Calculated properties

compound	space group	case	functional	remark	result
Ni7Li4Cu	Pm	-	HSE06	doubtful: it includes the strain energy of another functional's geometry	formation energy from the elements -0.03 eV per atom
Ni3In	Pm-3m	Zr substituting for Ni, 1 in 24	PBEsol	-	ΔE_sub -0.71 eV
Cs3RbTe2	P-4m2	neutral Te vacancy, 24-atom cell, from the pure elements	vdW-DF-C09	doubtful: it includes the strain energy of another functional's geometry	defect formation enthalpy ΔH_f 4.79 eV
Y3PBi2	P-3m1	neutral V_Y (next to 3 Bi and 3 P), supercell of 24 atoms	vdW-DF-cx	-	DOS within ~0.4 eV of E_F 0.375 states/eV per atom
Sc5AgS8	F-43m	-	PET-OMat-S (machine-learned potential)	-	formation energy from the elements -1.70 eV per atom
Nb2FePtSn2	I-42d	neutral Nb_Fe, 24-atom cell, chemical potentials of the pure elements	PBEsol	doubtful	defect formation enthalpy ΔH_f 4.00 eV
Mg3Ga2GeO8	Cm	neutral Mg_Ga (site 2 of 2), 28-atom cell, chemical potentials of the pure elements	LDA	doubtful: it includes the strain energy of another functional's geometry	defect formation enthalpy ΔH_f 0.40 eV
BaMoF6	-	(11-20) film, about 11 Å thick (on the ordered crystal's own axes), with Br for the outermost F	mBEEF	-	electron work function 6.51 eV
Mg4IrCu2	R-3m	(0001)-oriented surface, thickness t = 7.0 Å	PBEsol	-	E_surf 0.93 J m-2
FePt4	I4/m	(100) surface, 12.2 Å film	PBEsol	-	E_surf 2.57 J m-2
Co4CuAl5	C2/m	-	LDA	-	DOS within ~0.4 eV of E_F 0.535 states/eV per atom
TaRh2Al	I4/mmm	(100) surface, 4.0 Å film	PBEsol	-	E_surf 2.49 J m-2
YLuS3	Cmcm	(110)-oriented surface, thickness t = 7.1 Å	HSE06	-	theoretical E_gap 2.35 eV
Pd3Cu	P63/mmc	-	PBEsol+SOC	-	volume 13.9 Å^3/atom
HfMn6Ge6	P6/mmm	neutral V_Ge (site 3 of 3), supercell of 39 atoms	PBEsol	-	DOS within ~0.4 eV of E_F 0.638 states/eV per atom; spin polarization around the Fermi energy 11.49 %; total spin magnetic moment of the cell 33.45 Bohr magnetons; maximum spin magnetic moment on a single atom 2.106 Bohr magnetons
HgZn4SeTe4	Cm	(010) surface, 6.4 Å film	HSE06	-	E_surf 0.25 J m-2
Y5AgS4	C2/m	-	r²SCAN	-	mass density 5.113 g/cm^3; ⟨d_NN⟩ 2.762 Å; lattice parameter a 13.26 Å; b lattice parameter 3.915 Å; cell length c 9.845 Å; conventional-cell β 120.1 degrees
CrWCo10	Cm	-	SevenNet-0 (machine-learned potential)	-	volume 11.2 Å^3/atom
Fe5Al2Si	Fmmm	-	LDA	doubtful: the average over energy may be far from the value at the Fermi level itself, and can even change the other way	DOS within ~0.4 eV of E_F 0.912 states/eV per atom
AgGa6	P4/mmm	neutral Ga vacancy (8-fold site), 28-atom cell	EV93	-	DOS within ~0.4 eV of E_F 0.384 states/eV per atom
alpha-WO3	P4/ncc	Rh_W, doped with 25% rhodium	SCAN	-	total spin magnetic moment of the cell 2.92 Bohr magnetons; maximum spin magnetic moment on a single atom 1.081 Bohr magnetons
IrCuAl6	P4/mmm	neutral Al_Ir, 32-atom cell, chemical potentials of the pure elements	r²SCAN	-	defect formation enthalpy ΔH_f 1.88 eV
V2Ta3Nb2C7	R3m	-	PBEsol	-	DOS within ~0.4 eV of E_F 0.391 states/eV per atom; Hill shear modulus 216.2 GPa; Hill Young's modulus E_H 531.0 GPa; elastic stiffness c11 598.7 GPa; elastic stiffness c12 162.3 GPa; elastic stiffness c13 214.1 GPa
paraelectric SbSI	-	P_Sb, 1 of 8 replaced	HSE06+D3(BJ)	-	ΔE_sub 0.76 eV
CaBiO2I	Cmcm	(110)-oriented surface, thickness t = 20.9 Å	HSE12	-	theoretical E_gap 4.25 eV
CaMg3	P63/mmc	(10-11)-oriented surface, thickness t = 7.9 Å	r²SCAN	-	DOS within ~0.2 eV of E_F 0.721 states/eV per atom
Y2Sc2GaN5	R3m	neutral V_Y (site 2 of 2), supercell of 30 atoms	DD-PBE0	doubtful	total spin magnetic moment of the cell 1.001 Bohr magnetons
MgPb2Se3	P-3m1	(10-10) surface, 3.6 Å film	WC	-	ionization potential (IP) 4.60 eV
cotunnite HfO2	-	Pd_Hf, 1 of 8 replaced	r²SCAN	-	ΔE_sub 10.82 eV
Pb6Se5	C2/m	-	vdW-DF-cx	-	DOS within ~0.4 eV of E_F 0.214 states/eV per atom
Ca2AlNbO6	P21/c	(010) surface, 10.8 Å film	HSE06	-	ionization potential (IP) 6.89 eV
ScVO3	R-3	(11-20) surface, 7.7 Å film	r²SCAN	-	DOS within ~0.2 eV of E_F 0.257 states/eV per atom; spin polarization around the Fermi energy 100 %; maximum spin magnetic moment on a single atom 1.925 Bohr magnetons